First-principles data

DSH predicts that lanthanum yttrium thallium sulfide (LaYTl₂S₄) in P2/m has a calculated band gap of 2.56 eV.